Relaxed structures from a DFT study of Cu on Ga's site at the perfect screw dislocation in GaAs (F-43m)

They can include metastable forms and reference structures, such as a clean host or a free molecule. Learned potentials proposed many of the starting structures, and made any amorphous part.

The defect in the dipole's cell (As288CuGa287, charge -1, net moment 1 μB), relaxed in r2SCAN:
576
Lattice="21.2493 -19.6576 2.0034 20.655 19.6576 -2.0062 0 0 16.0337" pbc="T T T"
Ga 30.109 10.228 -0.966
As 13.844 9.347 -0.752
As 27.778 9.461 -0.753
Ga 13.839 6.894 -0.68
As 25.469 6.177 -0.563
Ga 16.158 10.182 -0.599
Ga 23.127 10.259 -0.567
As 16.156 12.636 -0.564
Ga 25.431 13.557 -0.59
As 18.512 6.123 -0.507
Ga 20.824 6.963 -0.489
As 20.813 9.419 -0.531
As 23.116 12.716 -0.506
Ga 18.464 13.477 -0.473
Ga 18.541 3.671 -0.363
As 18.441 15.928 -0.325
Ga 20.738 16.783 -0.293
Ga 40.722 0.395 0.028
As 20.662 19.232 -0.027
Ga 5.787 0.484 0.115
Ga 30.028 0.522 0.244
As 25.703 -3.658 0.377
Ga 14.122 -2.956 0.383
As 5.686 2.924 0.387
Ga 28.019 -2.808 0.454
Ga 35.904 3.568 0.477
Ga 8.002 3.7 0.62
As 11.853 -3.884 0.695
As 33.623 2.645 0.693
As 8.009 6.166 0.731
As 30.411 -6.93 0.826
Ga 11.812 -6.3 0.777
Ga 31.294 6.948 0.916
As 10.337 9.41 0.975
As 31.291 9.409 0.989
As 9.461 -6.972 1.123
Ga 10.329 6.948 1.058
Ga 32.718 -6.105 1.181
As 28.944 6.249 1.22
Ga 12.667 10.19 1.2
As 32.712 -3.618 1.257
As 12.726 2.785 1.329
Ga 28.957 3.824 1.296
Ga 26.619 10.277 1.294
As 15.018 6.093 1.37
Ga 24.307 6.995 1.449
As 17.326 9.379 1.422
As 24.299 9.452 1.421
As 26.618 12.74 1.366
Ga 14.978 13.477 1.414
Ga 7.041 -2.768 1.531
Ga 15.031 3.635 1.518
As 21.993 6.153 1.523
Ga 17.333 6.923 1.473
Ga 19.64 10.217 1.474
As 19.628 12.67 1.525
Ga 21.937 13.513 1.524
As 4.74 -3.64 1.588
Ga 35.037 -2.835 1.551
As 26.665 2.905 1.578
As 10.711 -0.568 1.661
As 19.712 2.849 1.678
Ga 22.016 3.697 1.663
As 21.901 15.966 1.683
As 34.908 -0.377 1.82
Ga 12.945 0.37 1.917
Ga 26.621 0.436 1.894
As 17.503 -0.454 2.021
As 24.348 -0.397 1.977
Ga 2.281 0.437 2.008
Ga 19.797 0.402 1.965
Ga 37.224 0.367 2.035
As 6.957 -0.332 2.098
As 20 -16.812 2.303
Ga 22.3 -15.957 2.314
As 22.199 -3.693 2.282
Ga 17.571 -2.905 2.273
Ga 24.502 -2.837 2.316
As 22.28 -13.501 2.449
As 19.921 -6.993 2.442
Ga 22.231 -6.146 2.442
As 15.27 -3.753 2.404
As 37.171 2.815 2.406
Ga 4.53 3.731 2.409
Ga 17.609 -12.76 2.503
Ga 24.591 -12.662 2.519
As 17.614 -10.296 2.549
As 24.592 -10.203 2.546
Ga 19.927 -9.451 2.495
Ga 15.279 -6.208 2.542
As 15.296 -13.608 2.61
As 26.913 -6.902 2.598
As 29.275 -3.619 2.595
Ga 10.612 -2.915 2.615
Ga 26.906 -9.356 2.675
As 9.174 3.015 2.722
Ga 32.491 3.651 2.731
Ga 12.965 -9.481 2.767
As 12.969 -7.029 2.778
Ga 29.245 -6.085 2.772
Ga 30.055 0.603 2.855
As 32.47 6.115 2.861
Ga 30.114 10.246 3.046
Ga 9.075 0.609 3.068
As 11.522 6.112 3.131
As 33.919 -7.014 3.181
Ga 8.29 -6.101 3.192
As 30.14 3.007 3.249
Ga 11.523 3.645 3.227
Ga 31.582 -2.892 3.33
Ga 13.841 6.924 3.33
Ga 27.786 7.007 3.277
As 13.831 9.386 3.257
As 27.785 9.464 3.273
As 8.315 -3.63 3.365
As 25.47 6.186 3.448
Ga 16.151 10.199 3.403
Ga 23.125 10.25 3.441
As 16.142 12.657 3.434
Ga 25.429 13.547 3.41
As 36.216 -3.722 3.541
As 18.505 6.111 3.5
Ga 20.819 6.955 3.517
As 20.811 9.41 3.476
As 23.116 12.706 3.5
Ga 18.457 13.485 3.535
As 16.218 2.81 3.582
Ga 18.53 3.655 3.646
Ga 25.491 3.729 3.564
Ga 38.522 -2.9 3.697
Ga 3.545 -2.834 3.652
As 23.186 2.887 3.686
As 18.428 15.938 3.686
Ga 20.728 16.79 3.721
As 27.932 -0.326 3.87
As 38.475 -0.453 3.966
As 3.386 -0.395 3.995
As 20.96 -0.425 3.993
Ga 16.264 0.371 3.964
Ga 23.239 0.437 3.961
Ga 33.943 0.378 4.006
Ga 40.757 0.402 4.013
As 20.643 19.239 4.005
As 13.936 -0.483 4.069
Ga 5.652 0.44 4.079
As 23.477 -16.771 4.293
Ga 18.818 -15.999 4.34
As 18.738 -3.728 4.291
Ga 21.039 -2.874 4.258
As 31.695 -0.554 4.28
Ga 18.761 -6.182 4.44
As 25.697 -3.636 4.382
Ga 14.078 -2.928 4.39
Ga 28.001 -2.761 4.43
As 5.707 2.908 4.398
As 18.8 -13.542 4.483
As 25.76 -13.473 4.529
Ga 21.109 -12.698 4.462
As 21.104 -10.241 4.501
Ga 23.419 -9.398 4.533
As 16.453 -7.023 4.531
As 23.412 -6.941 4.471
Ga 35.977 3.627 4.47
Ga 16.455 -9.479 4.57
Ga 25.728 -6.095 4.557
Ga 14.139 -12.765 4.655
Ga 28.073 -12.651 4.697
As 14.145 -10.311 4.722
As 28.076 -10.199 4.701
As 11.745 -3.663 4.681
As 33.671 2.788 4.652
Ga 7.995 3.835 4.68
As 30.414 -6.962 4.841
Ga 11.76 -6.149 4.778
As 7.986 6.257 4.755
Ga 30.403 -9.415 4.928
Ga 31.283 6.943 4.92
As 10.339 9.416 4.987
As 31.287 9.404 4.997
As 9.452 -6.947 5.141
Ga 10.333 6.959 5.066
Ga 32.767 -6.285 5.186
As 28.963 6.159 5.239
Ga 12.666 10.189 5.245
As 32.81 -3.872 5.257
Ga 28.965 3.688 5.338
Ga 26.607 10.287 5.301
As 12.719 2.736 5.367
As 15.011 6.075 5.373
As 17.324 9.376 5.42
As 24.294 9.447 5.431
As 26.602 12.739 5.378
Ga 14.983 13.45 5.442
Ga 7.061 -2.81 5.505
Ga 15.027 3.61 5.533
As 21.988 6.155 5.531
Ga 17.328 6.917 5.478
Ga 24.3 6.99 5.459
Ga 19.639 10.215 5.479
As 19.632 12.671 5.527
Ga 21.943 13.517 5.528
As 4.748 -3.657 5.587
Ga 35.08 -2.942 5.574
As 26.644 2.922 5.584
Ga 9.038 0.556 5.675
As 19.71 2.85 5.683
Ga 22.015 3.701 5.667
As 21.914 15.973 5.683
Ga 26.747 0.48 5.847
As 35.14 -0.496 5.923
Ga 19.78 0.4 5.942
As 17.498 -0.461 5.968
As 6.831 -0.389 6.03
As 24.439 -0.38 5.978
Ga 37.383 0.373 6.029
Ga 12.85 0.329 6.132
Ga 2.279 0.438 6.058
As 20.007 -16.808 6.305
Ga 22.306 -15.96 6.317
As 22.211 -3.682 6.298
Ga 17.561 -2.91 6.267
Ga 24.515 -2.822 6.332
As 15.262 -3.762 6.385
As 37.193 2.809 6.403
Ga 4.528 3.729 6.393
As 22.286 -13.504 6.455
Ga 17.626 -12.737 6.512
Ga 24.595 -12.662 6.528
Ga 19.935 -9.439 6.506
As 19.928 -6.982 6.456
Ga 15.277 -6.216 6.537
Ga 22.24 -6.138 6.454
As 15.314 -13.569 6.624
As 17.623 -10.278 6.563
As 24.589 -10.208 6.553
As 26.901 -6.926 6.601
As 29.227 -3.648 6.573
Ga 12.96 -9.484 6.742
Ga 26.907 -9.383 6.677
As 12.96 -7.028 6.726
As 9.168 2.87 6.655
Ga 29.223 -6.104 6.771
Ga 10.61 -3.015 6.829
Ga 32.443 3.633 6.786
As 31.652 -0.581 6.882
As 32.459 6.102 6.863
Ga 31.568 -3.006 7.142
As 10.695 -0.59 7.084
As 11.506 6.103 7.136
Ga 30.108 10.232 7.055
Ga 8.27 -6.109 7.214
Ga 11.478 3.641 7.203
As 33.914 -7.019 7.257
As 30.124 2.873 7.329
Ga 13.839 6.891 7.336
Ga 27.777 7.015 7.25
As 13.843 9.343 7.265
As 27.777 9.463 7.265
As 8.273 -3.651 7.406
Ga 16.158 10.175 7.412
Ga 23.127 10.258 7.45
As 16.157 12.627 7.444
Ga 25.432 13.556 7.427
As 18.511 6.124 7.509
As 25.468 6.179 7.454
Ga 20.823 6.963 7.528
As 20.812 9.418 7.486
As 23.116 12.716 7.511
Ga 18.464 13.473 7.542
As 36.216 -3.757 7.591
As 16.241 2.817 7.598
Ga 25.487 3.723 7.598
Ga 38.514 -2.909 7.719
Ga 3.561 -2.827 7.653
As 23.178 2.887 7.691
Ga 18.541 3.671 7.653
As 18.442 15.926 7.69
Ga 20.738 16.782 7.723
As 27.784 -0.39 7.948
Ga 33.806 0.323 7.855
Ga 23.23 0.436 7.934
As 38.451 -0.464 8.03
As 3.485 -0.383 8.013
As 20.933 -0.42 7.986
Ga 16.428 0.381 7.968
As 20.653 19.23 7.999
As 14.187 -0.504 8.056
Ga 40.729 0.398 8.05
Ga 5.787 0.482 8.135
As 23.472 -16.768 8.307
Ga 18.834 -15.994 8.348
As 18.723 -3.721 8.297
Ga 21.025 -2.869 8.262
Ga 29.995 0.557 8.299
Ga 18.751 -6.177 8.448
As 25.7 -3.656 8.394
Ga 14.123 -2.955 8.4
As 5.685 2.922 8.407
As 18.807 -13.54 8.49
As 25.762 -13.472 8.541
Ga 21.115 -12.699 8.468
As 21.107 -10.243 8.509
Ga 23.419 -9.403 8.543
As 16.44 -7.016 8.542
As 23.411 -6.948 8.482
Ga 28.016 -2.81 8.475
Ga 35.976 3.598 8.465
Ga 16.445 -9.475 8.58
Ga 25.725 -6.109 8.565
As 33.669 2.727 8.634
Ga 8 3.697 8.638
Ga 14.13 -12.752 8.665
Ga 28.069 -12.63 8.742
As 14.125 -10.287 8.73
As 28.075 -10.181 8.727
As 11.854 -3.883 8.713
As 8.007 6.163 8.749
As 30.404 -6.945 8.845
Ga 11.812 -6.299 8.795
Ga 30.409 -9.407 8.941
Ga 31.292 6.945 8.935
As 10.334 9.402 8.995
As 31.292 9.407 9.008
As 9.46 -6.969 9.143
Ga 10.327 6.942 9.076
Ga 32.713 -6.141 9.204
As 28.942 6.252 9.236
Ga 12.665 10.177 9.22
As 32.698 -3.661 9.29
As 12.726 2.785 9.346
Ga 28.958 3.829 9.307
Ga 26.619 10.277 9.312
As 15.017 6.092 9.388
As 17.325 9.378 9.438
As 24.298 9.452 9.438
As 26.618 12.739 9.383
Ga 14.984 13.439 9.433
Ga 7.041 -2.769 9.549
Ga 15.03 3.635 9.535
As 21.993 6.154 9.54
Ga 17.333 6.923 9.49
Ga 24.306 6.995 9.466
Ga 19.638 10.216 9.491
As 19.627 12.67 9.542
Ga 21.936 13.513 9.54
As 4.741 -3.641 9.605
Ga 35.033 -2.925 9.587
As 26.666 2.904 9.592
As 10.712 -0.568 9.678
As 19.711 2.85 9.695
Ga 22.016 3.697 9.68
As 21.9 15.965 9.699
As 34.884 -0.489 9.925
Ga 12.945 0.37 9.934
Ga 26.609 0.434 9.903
As 17.503 -0.453 10.038
As 24.339 -0.398 9.991
Ga 2.275 0.436 10.03
Ga 19.797 0.403 9.983
Ga 37.206 0.362 10.033
As 6.958 -0.333 10.117
As 20.004 -16.809 10.321
Ga 22.304 -15.956 10.332
As 22.197 -3.693 10.3
Ga 17.571 -2.905 10.29
Ga 24.5 -2.838 10.334
As 15.27 -3.753 10.422
As 37.159 2.804 10.424
Ga 4.527 3.729 10.429
As 22.281 -13.501 10.467
Ga 17.621 -12.751 10.518
Ga 24.591 -12.663 10.536
Ga 19.93 -9.448 10.512
As 19.921 -6.991 10.459
Ga 22.231 -6.146 10.46
As 15.306 -13.591 10.62
As 17.618 -10.29 10.566
As 24.591 -10.205 10.563
As 26.908 -6.906 10.616
Ga 15.28 -6.208 10.56
As 29.265 -3.628 10.612
Ga 10.612 -2.915 10.633
Ga 26.904 -9.36 10.692
As 9.174 3.014 10.74
Ga 12.966 -9.482 10.786
As 12.97 -7.03 10.796
Ga 29.239 -6.094 10.79
Ga 32.486 3.617 10.788
Ga 30.03 0.604 10.89
As 32.477 6.089 10.867
Ga 9.076 0.609 11.086
Ga 30.116 10.24 11.065
As 33.917 -7.032 11.206
Ga 8.29 -6.102 11.211
Ga 11.523 3.644 11.245
As 11.522 6.111 11.15
As 30.128 3.005 11.266
Ga 13.841 6.922 11.349
Ga 27.785 7.006 11.296
As 13.831 9.383 11.279
As 27.785 9.462 11.29
As 8.316 -3.63 11.383
Ga 31.569 -2.914 11.358
Ga 16.153 10.193 11.425
Ga 25.428 13.547 11.427
As 18.505 6.112 11.518
As 25.469 6.184 11.465
Ga 20.818 6.955 11.535
As 20.809 9.411 11.494
Ga 23.124 10.251 11.459
As 16.144 12.646 11.46
As 23.114 12.706 11.517
As 36.227 -3.775 11.561
As 16.218 2.81 11.599
Ga 25.493 3.728 11.58
Ga 18.455 13.484 11.552
Ga 38.518 -2.909 11.711
Ga 3.544 -2.835 11.669
As 23.186 2.886 11.702
Ga 18.53 3.656 11.664
As 18.426 15.937 11.704
Ga 20.724 16.789 11.737
As 27.911 -0.333 11.881
As 38.428 -0.464 11.987
As 3.386 -0.396 12.013
As 20.96 -0.425 12.011
Ga 16.265 0.371 11.982
Ga 23.24 0.437 11.98
Ga 40.723 0.394 12.033
As 20.634 19.237 12.016
As 13.936 -0.483 12.086
Ga 33.898 0.325 12.111
Ga 5.652 0.439 12.096
As 23.473 -16.773 12.314
As 18.737 -3.729 12.309
Ga 21.038 -2.874 12.276
As 31.642 -0.578 12.296
Ga 18.814 -16.009 12.358
As 25.694 -3.638 12.399
Ga 14.078 -2.928 12.407
As 5.707 2.908 12.415
As 18.795 -13.55 12.501
As 25.757 -13.475 12.547
Ga 21.106 -12.703 12.48
As 21.102 -10.245 12.518
As 16.452 -7.026 12.549
As 23.411 -6.943 12.489
Ga 18.76 -6.184 12.458
Ga 28 -2.766 12.454
Ga 35.967 3.608 12.503
Ga 16.455 -9.483 12.588
Ga 23.416 -9.401 12.551
Ga 25.726 -6.096 12.575
Ga 14.144 -12.775 12.674
Ga 28.071 -12.653 12.715
As 14.145 -10.319 12.739
As 28.073 -10.202 12.719
As 11.745 -3.664 12.699
As 33.67 2.752 12.694
Ga 7.995 3.835 12.698
Ga 11.76 -6.151 12.796
As 7.986 6.257 12.773
Ga 30.399 -9.419 12.946
As 30.408 -6.967 12.858
Ga 31.291 6.92 12.942
As 10.339 9.418 13.004
As 31.29 9.387 13.012
Ga 10.333 6.961 13.083
As 9.452 -6.951 13.159
Ga 32.759 -6.289 13.204
As 32.806 -3.882 13.278
As 28.963 6.156 13.257
Ga 12.665 10.194 13.264
Ga 26.607 10.286 13.318
As 12.72 2.735 13.384
Ga 28.963 3.688 13.372
As 15.012 6.075 13.392
As 17.324 9.376 13.443
As 24.294 9.446 13.448
As 26.601 12.739 13.395
Ga 7.06 -2.81 13.522
As 21.988 6.154 13.548
Ga 17.329 6.917 13.497
Ga 24.301 6.989 13.477
Ga 19.639 10.216 13.497
As 19.631 12.673 13.545
Ga 14.983 13.455 13.466
Ga 21.942 13.518 13.545
As 4.747 -3.657 13.604
Ga 35.088 -2.965 13.573
As 26.643 2.919 13.602
Ga 15.028 3.61 13.551
Ga 9.04 0.556 13.692
As 19.711 2.849 13.7
Ga 22.016 3.7 13.684
As 21.912 15.974 13.7
Ga 26.748 0.477 13.87
As 35.065 -0.574 14.025
As 17.498 -0.462 13.986
As 6.832 -0.389 14.046
As 24.439 -0.382 13.997
Ga 19.781 0.399 13.96
Ga 12.85 0.329 14.149
Ga 37.302 0.332 14.066
Ga 2.272 0.437 14.07
As 19.99 -16.816 14.33
Ga 22.294 -15.966 14.338
As 22.21 -3.684 14.316
Ga 17.561 -2.911 14.285
Ga 24.515 -2.825 14.35
As 15.262 -3.764 14.402
As 37.155 2.779 14.446
Ga 4.526 3.73 14.409
As 22.28 -13.509 14.474
Ga 17.619 -12.747 14.532
Ga 24.591 -12.664 14.546
Ga 19.932 -9.444 14.524
As 19.926 -6.986 14.473
Ga 22.238 -6.14 14.471
As 15.309 -13.585 14.645
As 17.62 -10.286 14.58
As 24.588 -10.208 14.571
As 26.906 -6.921 14.617
Ga 15.276 -6.219 14.554
As 29.241 -3.631 14.586
Ga 26.907 -9.379 14.694
As 12.959 -7.033 14.743
As 9.169 2.871 14.671
Ga 12.961 -9.491 14.76
Ga 29.228 -6.089 14.786
Ga 10.61 -3.016 14.845
As 31.74 -0.512 14.851
Ga 32.45 3.591 14.867
As 32.461 6.077 14.888
Ga 31.583 -2.926 15.142
As 10.696 -0.59 15.101
Ga 8.269 -6.11 15.23
Ga 11.479 3.643 15.22
As 11.507 6.105 15.152
As 33.913 -7.013 15.275
Ga 27.779 7.012 15.27
As 8.272 -3.652 15.422
As 30.116 2.864 15.356
As 36.212 -3.757 15.612
As 16.241 2.817 15.615
Ga 25.487 3.721 15.617
Ga 38.509 -2.908 15.738
Ga 3.56 -2.826 15.669
As 23.178 2.885 15.709
Cu 33.804 0.334 15.862
As 38.448 -0.465 16.047
As 3.485 -0.382 16.024
As 20.935 -0.421 16.004
As 27.791 -0.39 15.971
Ga 16.428 0.38 15.985
Ga 23.234 0.434 15.954
As 14.187 -0.505 16.073
As 23.469 -16.769 16.323
As 18.723 -3.723 16.314
Ga 21.025 -2.87 16.279
Ga 18.798 -16.014 16.374
As 18.795 -13.555 16.51
Ga 21.104 -12.708 16.487
As 21.103 -10.25 16.526
As 23.41 -6.951 16.498
Ga 18.75 -6.18 16.465
As 25.763 -13.471 16.558
Ga 16.443 -9.479 16.598
Ga 23.416 -9.406 16.56
As 16.439 -7.02 16.559
Ga 25.725 -6.11 16.582
Ga 14.124 -12.763 16.69
As 14.123 -10.294 16.748
As 28.079 -10.175 16.744
Ga 28.07 -12.625 16.758
Ga 30.412 -9.395 16.956
